Simulation summary

Task: estimate the rev-vdW-DF2 result for the reaction HiPr-amd* → iPr-amd* + H* on Al/Ni-terminated NiAl(110) (HiPr-amd: N,N'-diisopropylacetamidine, iPr-amd: N,N'-diisopropylacetamidinate) (remark: not checked against measurements).
Answer: energy of reaction with all species adsorbed separately -0.20 eV

Q: What does rev-vdW-DF2 give for the H-transfer step from adsorbed CCHCH2CCCH2CHC to the Ir(211) surface, CCHCH2CCCH2CHC* → CCHCH2CCCHCHC* + H* (remark: not checked against measurements)?
A: The energy of reaction with all species adsorbed separately is -0.73 eV.

Task: estimate the rev-vdW-DF2 result for the reaction Rh(Cp)* + O* → Rh(cyclo[CCHCHCHCH])* + OH* on Rh(211) (remark: this method puts whole depositions too far uphill).
Answer: energy of reaction with all species adsorbed separately 0.05 eV

Task: estimate the r2SCAN+rVV10 result for the reaction Ru(EtCp)2 → C14H17Ru* + H* (by C-H scission; Ru(EtCp)2 = bis(ethylcyclopentadienyl)ruthenium) at a full inhibitor layer of thiophene (bound by thiophene → C4H4S*; 2.5 per nm²), less one molecule per cell, on clean Ru(0001) surface (1.57 nm² cell) (remark: not checked against measurements).
Answer: reaction energy with the products still adsorbed, referenced to the separated reactants -0.85 eV

Q: What does optB88-vdW//rev-vdW-DF2 give for cleavage of hydrogen from surface-bound C2H6, with C2H5 and H both staying adsorbed, on θ-CuAl2(001) terminated by aluminum (remark: not checked against measurements)?
A: The energy of reaction with all species adsorbed separately is 0.17 eV.

Q: What does RPBE//rev-vdW-DF2 give for scission of surface-bound CC(O)O into surface-bound CO2 and a carbon adatom on Cu(111) (remark: not checked against measurements)?
A: The energy of reaction with all species adsorbed separately is 0.10 eV.

Task: estimate the RPBE//r2SCAN+rVV10 result for the reaction O-H* + O-Hf(NEtMe)3* → (O)2Hf(NEtMe)2* + HNEtMe (later ligand exchange; following O-H* + Hf(NEtMe)4 → O-Hf(NEtMe)3* + HNEtMe; the grafted Hf is bonded to two O of the surface) on hydroxylated m-ZrO2(-111) (4.5 bridging OH nm⁻²) (1.33 nm² cell) (remark: not checked against measurements).
Answer: overall reaction energy to separated products, best site found -0.64 eV and reaction energy, final state = products on the surface before desorption 0.21 eV

Task: estimate the RPBE//r2SCAN+rVV10 result for the reaction Si(nBu)(OH)3 → C4H11O3Si* + H* (by O-H scission, with the H going to the surface's N; Si(nBu)(OH)3 = butyltrihydroxysilane) on clean TiN(100) (1.16 nm² cell) (remark: not checked against measurements).
Answer: reaction energy with the products still adsorbed, referenced to the separated reactants -0.05 eV